Simulation summary

[DFT-r2SCAN] HfSiO4 (I41/amd), Si on Hf's site next to Ti on Hf's site, charge 0 (remark: such values missed their lab check): initial-state O 1s binding-energy shift from the perfect crystal (one atom 3.9 Å from the defect's centre) = 0.08 eV
[a mean-field microkinetic model on optB88-vdW//rev-vdW-DF2 (worse than guessing on published processes)] thermal atomic layer deposition of CoSi2 on the Co/Si-terminated (110) surface of CoSi2 by sequential exposure to Co(acac)2 and SiH3N(CH3)2, doses: 10 Pa for 2 s then 100 Pa for 10 s, with 5 s purges, acac: acetylacetonate (remark: this model missed its lab check; the model has no sink for the precursor's carbon, so any that stays limits growth; saturation is unsure, as dense layers rebuild the surface; no growth of CoSi2, with solid C favoured; that may be false, as this functional puts deposition too far uphill): net Co growth per cycle (200 °C) = 0.00 atoms/nm², net Si growth per cycle (200 °C) = 0.00 atoms/nm², net Co growth per cycle (300 °C) = 0.00 atoms/nm², net Si growth per cycle (300 °C) = 0.00 atoms/nm², net Co growth per cycle (400 °C) = 0.00 atoms/nm², net Si growth per cycle (400 °C) = 0.00 atoms/nm²
[HSE06 ΔSCF on r2SCAN+rVV10 geometries] (101) surface of α-cristobalite SiO2 with a single-silanol density of 4.9 nm⁻², C atom (in C7H15N2, which has no bond to the surface; bonded to N and 2 C; one of 2 alike) of reacted N,N'-dimethyl-2,4-pentanediimine (enamine) (turned into C7H15N2 (with H from the slab, with no bond to the surface)), adsorption density 0.61 nm⁻² (remark: not checked against measurements; other products may be lower): core-level C 1s binding-energy shift (relative to C bonded to N and 2 C in gaseous Hnacnac, a mean over 2 such atoms) = 1.47 eV
[PBE0-D3(BJ)/SMD//B3LYP-D4 with no outer waters and a literature proton hydration energy] acid–base equilibrium [Hf(C6H6O7)(H2O)5]²⁺ ⇌ H⁺ + [Hf(C6H5O7)(H2O)5]⁺ in aqueous medium, ligand, in any protonation state: citrate (remark: the same calculation in ωB97M-V/SMD missed its lab check; the method's mean absolute error on like measurements is 4.1 log units): pKa at 25 °C = -2.6